Simulation summary

Q: What does DFT (LDA) give for Si<sub>2</sub>CGe (No. 25)?
A: The density of states within about 0.4 eV of the Fermi level is 0.118 states/eV per atom.

Q: What does DFT (LDA) give for a neutral Ge vacancy defect (VGe) in Mn<sub>4</sub>GaGe<sub>3</sub> (No. 146) (32-site supercell)?
A: The density of states within about 0.4 eV of the Fermi level is 0.768 states/eV per atom and the spin polarisation near the Fermi level is -8.54 %.

Q: What does r2SCAN+SOC give for Ta<sub>2</sub>Si (No. 140)?
A: The density of states within about 0.4 eV of the Fermi level is 0.484 states/eV per atom.

Q: What does DFT-PBEsol give for a neutral Pd vacancy defect (VPd) (site 3 of 3) in Pd<sub>5</sub>Cu<sub>3</sub> (No. 65) (32-site supercell)?
A: The density of states within about 0.4 eV of the Fermi level is 0.942 states/eV per atom.

Q: What does DFT (LDA) give for a Si-for-Rh substitution (SiRh) in CsCl-type RhIn (No. 221) (1-in-16 replacement)?
A: The density of states within about 0.4 eV of the Fermi level is 0.496 states/eV per atom.

Task: estimate the DFT-PBEsol result for neutral N on the As site (NAs) in Ti<sub>3</sub>CAsN (No. 164) (48-site supercell).
Answer: density of states within about 0.4 eV of the Fermi level 0.411 states/eV per atom

Task: estimate the vdW-DF3-opt1 result for C substituting for N in Mo3Pd2N (P4132) (1 in 4).
Answer: density of states within about 0.4 eV of the Fermi level 0.601 states/eV per atom

Q: What does DFT-PBEsol give for neutral Ge on the Si site (GeSi) (site 3 of 7) in Si<sub>7</sub>C<sub>3</sub>Ge<sub>4</sub> (No. 8) (42-site supercell)?
A: The density of states within about 0.4 eV of the Fermi level is 0.116 states/eV per atom.

Task: estimate the DFT-r2SCAN result for a neutral Te vacancy defect (VTe) in AgNiTe<sub>2</sub> (No. 166) (28-site supercell).
Answer: density of states within about 0.4 eV of the Fermi level 0.516 states/eV per atom

Q: What does DFT-PBEsol give for USb<sub>2</sub> (No. 129)?
A: The density of states within about 0.4 eV of the Fermi level is 2.171 states/eV per atom and the largest spin moment on one atom is 1.764 μB.
Measurements on USb2 (P4/nmm) find an ordered moment of 1.9 μB (ZrSiS type, for U).

Q: What does optB88-vdW give for a Ba-for-Sr substitution (BaSr) in SrCa<sub>2</sub>ZnN (No. 47) (1-in-6 replacement)?
A: The density of states within about 0.4 eV of the Fermi level is 0.716 states/eV per atom.

Task: estimate the SCAN result for LiBi (No. 123).
Answer: density of states within about 0.4 eV of the Fermi level 0.318 states/eV per atom

Q: What does rev-vdW-DF2 give for NbAu<sub>2</sub> (No. 191)?
A: The density of states within about 0.4 eV of the Fermi level is 0.370 states/eV per atom.

Q: What does DFT-HSE06 give for Na substituting for Ca in CaPtAl (P4/nmm) (1 in 8)?
A: The density of states within about 0.4 eV of the Fermi level is 0.351 states/eV per atom.

Q: What does DFT-HSE06 give for a neutral Sr interstitial (Sr<sub>i</sub>) in Sr<sub>2</sub>CaAg<sub>2</sub>Al<sub>7</sub> (No. 12) (36-site supercell)?
A: The density of states within about 0.4 eV of the Fermi level is 0.325 states/eV per atom.

Q: What does r2SCAN+rVV10 give for a neutral Ir-on-Mn antisite in MnIr3 (I4/mmm) (32-atom cell)?
A: The density of states within about 0.4 eV of the Fermi level is 0.821 states/eV per atom, the spin polarisation near the Fermi level is 2.44 %, the net spin moment of the cell is 2.989 μB and the largest spin moment on one atom is 3.579 μB.

Q: What does vdW-DF-cx give for LuCuAs<sub>2</sub> (No. 129)?
A: The density of states within about 0.4 eV of the Fermi level is 0.238 states/eV per atom.

Q: What does DFT-PBEsol give for Br substituting for O in RuO2 (P42/mnm) (1 in 16)?
A: The density of states within about 0.4 eV of the Fermi level is 0.650 states/eV per atom.

Task: estimate the SCAN+rVV10 result for neutral As on the Te site (AsTe) (site 2 of 2) in Sc<sub>6</sub>GeAs<sub>2</sub>Te<sub>3</sub> (No. 2) (36-site supercell).
Answer: density of states within about 0.4 eV of the Fermi level 0.347 states/eV per atom

Q: What does DFT-r2SCAN give for Sc<sub>3</sub>AsTe (No. 11)?
A: The density of states within about 0.4 eV of the Fermi level is 0.748 states/eV per atom.

Task: estimate the BEEF-vdW result for a Pb-for-Sn substitution (PbSn) (next to 2 Ge and 2 Sn) in ordered Sn<sub>0.25</sub>Ge<sub>0.75</sub> (No. 2) (1-in-8 replacement).
Answer: density of states within about 0.4 eV of the Fermi level 0.088 states/eV per atom

Q: What does rMS-RPBEl give for an As-for-Si substitution (AsSi) (5-fold site) in YIrSi<sub>3</sub> (No. 107) (1-in-15 replacement)?
A: The density of states within about 0.4 eV of the Fermi level is 0.297 states/eV per atom.

Task: estimate the DFT-HSE06 result for a Sb-for-Ag substitution (SbAg) (site 2 of 2) in AuAg<sub>2</sub>GeSe<sub>4</sub> (No. 82) (1-in-8 replacement).
Answer: density of states within about 0.4 eV of the Fermi level 0.364 states/eV per atom

Task: estimate the vdW-DF2 result for Ta<sub>2</sub>V<sub>3</sub>W (No. 166).
Answer: density of states within about 0.4 eV of the Fermi level 0.781 states/eV per atom